{"formula": "CaBrO2(ClO2)", "sg": "C2", "xc": "DFT (r2SCAN)", "volume [Å³ per atom]": 17}
{"formula": "AlMgNaF₆", "sg": "R3", "xc": "DFT (r2SCAN)", "volume [Å³ per atom]": 11}